DFT results

With r²SCAN, we obtain for IrSiTe in P21/c a formation enthalpy of -0.55 eV/atom.